Calculated properties

monoclinic Al$_{4}$Cu$_{4}$Mo$_{3}$ (Cm), Ag dopant on a Cu site (Ag$_{\mathrm{Cu}}$) (site 4 of 4), 1 in 12 | PBEsol | density of states within about 0.4 eV of the Fermi level 0.537 states/eV per atom
monoclinic Fe$_{2}$Te$_{3}$Se (Pm), Ru dopant on a Fe site (Ru$_{\mathrm{Fe}}$) (next to 2 Se and 4 Te), 1 in 8 | PBEsol | density of states within about 0.4 eV of the Fermi level 0.284 states/eV per atom
monoclinic Ni$_{6}$Co$_{3}$Fe$_{2}$Mn (P2/m), neutral Fe on the Co site (Fe$_{\mathrm{Co}}$) (next to 2 Co, 2 Fe, 2 Mn and 6 Ni), 24-atom cell | r2SCAN | density of states within about 0.4 eV of the Fermi level 0.680 states/eV per atom | spin polarisation near the Fermi level -57.88 % | net spin moment of the cell 38.18 μB | largest spin moment on one atom 3.474 μB
tetragonal PtCo$_{2}$Fe (P4/mmm), neutral Fe-site vacancy (V$_{\mathrm{Fe}}$), 32-atom cell | r2SCAN | density of states within about 0.4 eV of the Fermi level 0.734 states/eV per atom | spin polarisation near the Fermi level -66.34 % | net spin moment of the cell 55.1 μB | largest spin moment on one atom 3.225 μB
Sc4GaN3 (P63/mmc), S substituting for N (site 1 of 2), 16.7% S | HSE06 | density of states within about 0.4 eV of the Fermi level 0.242 states/eV per atom
A15 Nb3Pt (Pm-3n), Hf substituting for Nb, 1 in 24 | PBEsol | density of states within about 0.4 eV of the Fermi level 1.057 states/eV per atom
cubic SnZnTi$_{6}$ (Pm$\bar{3}$), neutral interstitial H (H$_{\mathrm{i}}$), 32-atom cell | OFR2 | density of states within about 0.4 eV of the Fermi level 1.305 states/eV per atom
trigonal SnAg$_{7}$Au$_{3}$ (P3m1), neutral interstitial O (O$_{\mathrm{i}}$), 33-atom cell | vdW-DF2 | density of states within about 0.4 eV of the Fermi level 0.287 states/eV per atom